RPBE//r2SCAN+rVV10 gives the reaction SiH4(g) + Cl* → SiH3* + HCl(g) (exchange with a surface group; the two bonds swap partners) at a surface Si atom that is rebonded to a step on Cl-terminated Si(001)-(2×1) with rebonded SB steps (A = 4.73 nm² per surface cell) (remark: not checked against measurements) an activation barrier (from the adsorbed state) of 2.17 eV, a transition-state energy (relative to the separated reactants) of 2.42 eV, a reverse barrier (from the adsorbed products) of 1.10 eV and an overall barrier (largest rise from any state to a later one, desorption included) of 2.42 eV. r2SCAN+rVV10 gives the etch step (*Ge)(*GeH)(*Si)Si(OH) + HF(g) → (*Ge)(*GeH)(*Si)SiF + H2O(g) (HF replacing OH) on (100) surface of Si0.5Ge0.5 whose dimers each carry OH on silicon and H on germanium, on alternate sides of the row (target Si bound before the step to O at 1.66 Å, another Si at 2.36 Å and two Ge neighbours at 2.40 and 2.47 Å, 1.66 Å bond severed, in-plane cell area 1.22 nm²) (remark: this method missed its lab check on barriers; one random arrangement of the alloy) an activation barrier (from the adsorbed state) of 1.13 eV, a transition-state energy (relative to the separated reactants) of 0.43 eV and a reverse barrier (from the adsorbed products) of 1.18 eV.